* YSc3O6 (P21/m): r2SCAN ΔH_f -3.82 eV atom⁻¹
* Sr2GeS4 (P21): r2SCAN ΔH_f -1.64 eV atom⁻¹